DFT results

crystalline TiWN2 on amorphous HfO2 with 2 O/nm² between them
functional: r²SCAN
remark: a learned potential made the glass
workfunction of the detached gate metal: 4.749 eV
unrelaxed interfacial separation energy per unit area: 3.787 J/m2

ZrO₂–crystalline TiWN₂ interface, with 2 O/nm² at the interface
functional: r²SCAN
remark: a learned potential made the glass
workfunction of the detached gate metal: 4.613 eV
unrelaxed interfacial separation energy per unit area: 3.612 J/m2

ZrO₂–crystalline Tc interface, with 4.5 O/nm² at the interface
functional: r²SCAN
remark: a learned potential made the glass
workfunction of the detached gate metal: 5.442 eV
unrelaxed interfacial separation energy per unit area: 2.375 J/m2

largely disordered CuTi on amorphous HfO2
functional: r²SCAN
remark: a learned potential made the glass
workfunction of the detached gate metal: 3.545 eV
unrelaxed interfacial separation energy per unit area: 4.066 J/m2

HfO₂–largely disordered Lu interface, with 7 O/nm² at the interface
functional: r²SCAN
remark: a learned potential made the glass
workfunction of the detached gate metal: 3.283 eV

ZrO₂–In₃Ru interface
functional: r²SCAN
remark: a learned potential made the glass
workfunction of the detached gate metal: 4.050 eV
unrelaxed interfacial separation energy per unit area: 0.435 J/m2

HfSiO₄–crystalline Mo₃AlN₄ interface
functional: r²SCAN
remark: a learned potential made the glass
workfunction of the detached gate metal: 3.483 eV
unrelaxed interfacial separation energy per unit area: 1.480 J/m2

HfO₂–largely disordered Ru₃Ba interface, with 4.5 O/nm² at the interface
functional: r²SCAN
remark: a learned potential made the glass
workfunction of the detached gate metal: 2.706 eV

ZrO₂–crystalline Mo₃VN₄ interface, with 7 O/nm² at the interface
functional: r²SCAN
remark: a learned potential made the glass
workfunction of the detached gate metal: 5.318 eV

HfSiO₄–IrZn interface
functional: r²SCAN
remark: a learned potential made the glass
workfunction of the detached gate metal: 4.089 eV
unrelaxed interfacial separation energy per unit area: 0.868 J/m2

largely disordered Zn3W on amorphous ZrO2 with 2 O/nm² between them
functional: r²SCAN
remark: a learned potential made the glass
workfunction of the detached gate metal: 4.732 eV
unrelaxed interfacial separation energy per unit area: 2.298 J/m2

HfO₂–crystalline MgZr interface, with 2 O/nm² at the interface
functional: r²SCAN
remark: a learned potential made the glass
workfunction of the detached gate metal: 3.726 eV
unrelaxed interfacial separation energy per unit area: 3.267 J/m2